First-principles data

Q: What does r²SCAN give for a (010)-oriented MnOF2 surface (P2_1/c) (7.4 Å thick)?
A: The surface formation energy is 0.39 J/m².